## Ca3Au2Ge4 in C2/m, #12
r2SCAN meta-GGA results
color coordinate L*: 72
a*: 1
color parameter b*: 0.00
C*ab: 1

## Ba3Pt4Zn2In2 in P-3m1
r2SCAN meta-GGA results
color coordinate L*: 79
a*: 0.00
color parameter b*: 9
C*ab: 9

## Ca2Pt4ZnSn3 in P-4m2
r2SCAN meta-GGA results
color coordinate L*: 80
a*: 1
color parameter b*: 12
C*ab: 12

## CaFeSi in P4/nmm, #129
r2SCAN meta-GGA results
color coordinate L*: 76
a*: 3
color parameter b*: 4
C*ab: 5

## CaNiSn4 in Cmcm, #63
r2SCAN meta-GGA results
color coordinate L*: 84
a*: 0.00
color parameter b*: 1
C*ab: 1

## Pd3Sn2As in Cmc21, #36
r2SCAN meta-GGA results
color coordinate L*: 81
a*: -1
color parameter b*: 3
C*ab: 3

## Ti2CuGa3 in Cm, #8
r2SCAN meta-GGA results
color coordinate L*: 72
a*: 2
color parameter b*: -1
C*ab: 3

## MgNiRh2 in P4/mmm
r2SCAN meta-GGA results
color coordinate L*: 85
a*: 2
color parameter b*: 2
C*ab: 3